Computed values

With r2SCAN meta-GGA, we obtain for Sb substituting for Te (site 2 of 5) in Pb2Sn8Se5Te5 in P1 (1 in 10) a calculated gap between filled and empty levels of 0.000 eV.
With HISS, we obtain for the (010) surface plane of ZnTiO3 in Cmc21 (20.5 Å thick film) an electron affinity of 2.96 eV.
Calculations on the (100) surface of AgSnBi in I4mm (6.7 Å film) with PET-OMat-S (machine-learned potential) yield a surface energy of 0.33 J/m2.
Calculations on AgInZrTe3 in P21/m with DFT (PBEsol) yield a volume of 28.0 Å³/atom.
With DFT (PBEsol), we obtain for MgSc2Au4In in R-3m (remark: without LO-TO splitting) a top optical phonon of 263 cm-1.
With r2SCAN meta-GGA, we obtain for a substitutional Mn impurity at the Sc site in MgSc2Ir in Fm-3m (1 in every 16 substituted) a lattice constant a of 6.649 Å, a mean distance from the doped site to its 8 nearest neighbours of 2.829 Å and a change in volume per atom of -1.066 %.
Calculations on a 2D sheet of TiSnPt2Se8 in Cm (2-layer) with mBEEF yield an ionization energy of 5.77 eV.
With HISS, we obtain for ordered ReS0.5SeTe0.5 in P-1 a calculated smallest direct gap of 1.812 eV and a hole mass (harmonic mean over directions) of 0.742 m_e.
Calculations on Na3LaCl6 in R-3 with SevenNet-0+D3(BJ) (machine-learned potential) yield a shear modulus (Hill average) of 8.72 GPa, a Young's modulus (Hill average) of 22.95 GPa, an elastic constant C11 of 28.24 GPa, an elastic constant C12 of 13.52 GPa, an elastic constant C13 of 17.04 GPa and an elastic constant C33 of 38.12 GPa.
Calculations on the (10-10) surface of Ti3Cu4Ge2 in P-62m (15.9 Å film) with HSE06 hybrid DFT yield a density of states within about 0.2 eV of the Fermi level of 0.357 states/eV per atom.
Calculations on TiCoPtAl in R3m with r2SCANh yield a calculated widest gap near the Fermi level of 0.642 eV, a calculated gap between filled and empty levels of 0.642 eV and a largest spin moment on one atom of 1.803 μB.
With EAM (force field), we obtain for the (100) surface plane of TaMo10 in C2/m (16.8 Å thick film) a surface energy of 2.58 J/m2.
Calculations on a substitutional Co impurity at the As site in Ag3AsO4 in P-43n (1 in every 4 substituted) with HSE06 hybrid DFT yield a density of states within about 0.4 eV of the Fermi level of 0.150 states/eV per atom, a spin polarisation near the Fermi level of -81.80 %, a net spin moment of the cell of 6 μB and a largest spin moment on one atom of 3.145 μB.
Calculations on a substitutional Re impurity at the Si site in α-quartz SiO2 (1 in every 9 substituted) with DFT (PBEsol) (remark: doubtful: differences from other cells or methods may come from unequal k-meshes, smearings or other settings) yield a largest spin moment on one atom of 0.469 μB.
Calculations on a substitutional Ga impurity at the Sn site (next to 2 S and 4 Se) in Ti2Sn3S4Se6 in P1 (1 in every 6 substituted) with rVV10 yield a calculated gap between filled and empty levels of 0.000 eV.
Calculations on a neutral Lu vacancy in Lu3Pd4 in R-3 (28 atoms/cell) with HISS yield a density of states within about 0.4 eV of the Fermi level of 0.345 states/eV per atom.
With r2SCAN meta-GGA, we obtain for P substituting for S (site 2 of 4) in Hf4S4SeTe3 in P3m1 (1 in 12) (remark: doubtful: it includes the strain energy of another functional's geometry) a substitution energy of 2.47 eV.
With r2SCAN+D3(BJ)-ATM+SOC, we obtain for Sc2AsTe in C2/m a density of states within about 0.4 eV of the Fermi level of 0.464 states/eV per atom.
Calculations on Si substituting for Al (12-fold site) in Al3C in R-3m (1 in 21) with r2SCAN meta-GGA yield a density of states within about 0.4 eV of the Fermi level of 0.208 states/eV per atom.
With HISS, we obtain for the (100) surface of Gd2S3-type Sc2O3 in Pnma (11.2 Å film) an electron affinity of 3.13 eV.
With DFT (PBEsol), we obtain for a (010) film of Ti2Al (about 9 Å thick, with In for the outermost Al) a net moment of 0.10 μB/atom.
With r2SCAN meta-GGA, we obtain for neutral Si on the Mn site in YMnSi in Pnma (24 atoms/cell) a mean outward shift of the defect site's first shell of neighbours of 0.109 Å and a largest shift of a host atom of 0.321 Å.
Calculations on BiInO3 in R3c with MACE-MPA-0 (machine-learned potential) yield an energy of formation of -1.54 eV/atom.
Calculations on HfNiAuAl in P-3m1 with rVV10 yield a density of states within about 0.4 eV of the Fermi level of 0.469 states/eV per atom.
Calculations on a (110) film of V2Mo (about 11 Å thick, with Si for the outermost V) with HSE12s yield a work function of 4.19 eV.
With r2SCAN meta-GGA, we obtain for a substitutional In impurity at the Ga site (site 3 of 3) in ordered Ga0.75Al0.25As0.5Sb0.5 in Pm (1 in every 12 substituted) a substitution energy of 0.38 eV.
Calculations on a neutral O interstitial in In5As2Sb3 in C2/m (30-atom cell, from the pure elements) with MACE-MPA-0 (machine-learned potential) yield a defect formation energy of -1.93 eV.
Calculations on a substitutional Sb impurity at the Y site in YB6 in Pm-3m (1 in every 8 substituted) with PET-OMat-S (machine-learned potential) yield a substitution energy of 6.39 eV.
With r2SCAN meta-GGA, we obtain for Nb4B2SnAs in P-6m2 a volume of 15.7 Å³/atom.
With DFT (PBEsol), we obtain for a neutral Pd vacancy in Zr3PdZn2 in P4/mmm (pure-element reservoirs, 24-atom supercell) a defect formation energy of 2.31 eV.
In experiments on Ga0.5In0.5P (alloy, F-43m), the band gap is 1.9 eV (298 K, direct, disordered, lattice-matched to GaAs, spectroscopic ellipsometry). Calculations on InGaP2 in Pmc21 with HSE06 hybrid DFT yield a calculated smallest direct gap of 1.852 eV.
Calculations on a sheet of MnCoTe2 in P-4m2 (3 layers) with rVV10 (remark: doubtful: the cells may be in different spin or electronic states, so their differences needn't come from the stated change) yield a largest spin moment on one atom of 2.807 μB.